Q: What does HSEsol give for ZnAlAsS in R3m?
A: The calculated band gap is 2.14 eV.

Task: estimate the mBJ result for defect chalcopyrite manganese selenogallate (-2.4% biaxial strain in the (001) plane).
Answer: net magnetic moment 0.71 μB/atom